Calculated properties

- gas-phase ion-pair dissociation e⁻ + SiH$_{2}$FCl → SiH$_{2}$F⁺ + Cl⁻ + e⁻: ωB97M-V//ωB97X-D3(BJ) (remark: not checked against measurements) thermochemical threshold at 0 K 9.32 eV
- cubic Li$_{2}$CuSn [#216], r2SCAN structure: r2SCAN average Fermi velocity 10.6 ×10⁵ m/s
- step from cyclo[CCHCHCHCHCH]* and O* (initial state) to cyclo[CCCHCHCHCH]* and OH* (final state) on the Mo(110) facet: rev-vdW-DF2 C-H bond length in the transition state (breaking bond) 1.63 Å, forming H-O bond distance at the TS 1.25 Å, magnitude of the TS imaginary frequency with the slab atoms held fixed 1506 cm-1, net adsorbate charge at the transition state from Bader analysis -2.14 e, ZPE correction to the forward barrier -0.14 eV
- gas-phase reaction Hf(N(CH3)2)3Cp + SiH3NHSiH3 → Hf(N(SiH3)2)(N(CH3)2)3 + CpH, second reactant: a molecular model of an imide bridge; surface modeled: silicon nitride: ωB97X-D3(BJ) 298 K reaction entropy at 1 bar 3.0 J/(mol K), ZPE correction to ΔH$_{rxn}$ -2.3 kJ mol⁻¹
- monoclinic hafnium(IV) oxide, substitutional C on the O site next to substitutional Ba on the Hf site, charge +2, at a 3-fold site of O, C1 symmetry, local vibrational mode: the highest of 3, mainly a stretch of O-C: r2SCAN (remark: its lab check passed, but had no case like this; the structure may be metastable in r2SCAN) Δω$_{harm}$ (¹²C→¹³C at defect C) -31.4 cm-1, harmonic isotopic shift on replacing ¹⁶O with ¹⁸O at a site 1.29 Å from the defect's C -26.0 cm-1
- the third intermediate in the aqueous cleavage of the Si-N bond of Si(NH2)(OH)2-N(SiH3)2 (a cluster model of silicon nitride) by acid hydrolysis with H3O⁺, 3 further explicit waters, etchant at 1 mol/L, associative path; at this point: adduct: ωB97M-V/SMD//B3LYP-D4 Wiberg bond index of the Si–N bond to the leaving group 0.44, IAO-derived charge of the silicon center 1.83 e, partial charge on the leaving nitrogen from intrinsic atomic orbital analysis -1.09 e
- clean TiN(100) vs. amorphous Si$_{3}$N$_{4}$ (4.3 NH$_{2}$/nm², 4.3 NH/nm²), initial uptake of Si2Cl6 with no inhibitor, precursor at 10 Pa: transition-state theory on r2SCAN+rVV10 (no better than guessing on published processes) (remark: this method missed its lab check on sticking probabilities; first steps on ideal surfaces, not a film's selectivity; one patch of a glass that a learned potential made; the slab has a lower form; this approach missed its lab check on selectivity; uptake on TiN(100) may be too high) orders of magnitude in uptake-rate ratio, TiN(100) over Si$_{3}$N$_{4}$, at 250 °C 1.7, orders of magnitude in uptake-rate ratio, TiN(100) over Si$_{3}$N$_{4}$, at 400 °C 2.7, orders of magnitude in uptake-rate ratio, TiN(100) over Si$_{3}$N$_{4}$, at 550 °C 3.4
- Al(CH3CH(CH2)CH3)3 adsorbed on Al/Co-terminated CoAl(110) precovered with 3.8 CO per nm², 1.6 nm² cell: rev-vdW-DF2 (remark: an adsorbed state may be short-lived; it may split as it lands) intra-adsorbate C–H bond length 1.17 Å
- gaseous ZrCl(NH2)3, name: triamidochlorozirconium: r2SCAN-D4//ωB97X-D3(BJ) (remark: not checked against measurements; the ion is at best metastable) anion vertical detachment energy 0.91 eV
- tetragonal zirconium trialuminide [#139], substitutional Ru on the Al site, the 4c Al site, D023 structure: RPBE (remark: not checked against measurements) formation energy above that of the most favorable Ru site, at the Al-rich extreme where the formation energy of a native defect falls to zero 1.42 eV, formation energy above that of the most favorable Ru site, at the Zr-rich extreme where the formation energy of a native defect falls to zero 0.00 eV, formation energy above that of the most favorable Ru site, for chemical potentials at the middle of their allowed range 0.00 eV
- Zn ad-cluster of 4 atoms on Ru(0001), unreacted with the surface: r2SCAN+rVV10 (remark: this method missed its lab check; a larger cell may hold a lower, longer shape; the program warned about an electronic state) energy of the heaped or upright form less the flat-lying form 1.06 eV
- a-SiO$_{2}$ with a surface OH coverage of 4.1 per nm², reaction O-H* + Hf(NEtMe)4 → O-Hf(NEtMe)3* + HNEtMe (with further changes of bonds; Hf(NEtMe)4 = tetrakis(ethylmethylamido)hafnium), 1.45 nm² cell, gas at 10 Pa: transition-state theory on HSE06-D3(BJ)//r2SCAN+rVV10 (remark: r2SCAN+rVV10 missed its lab check on sticking probabilities; an upper limit; no saddle was found; one patch of a glass that a learned potential made; the slab has a lower form) log10 of the reactive sticking coefficient at 250 °C 0.0